Calculated properties

Si: silicon with 3 C and 2 N added, structure 07778b / PBEsol / energy change from the start -2.20 eV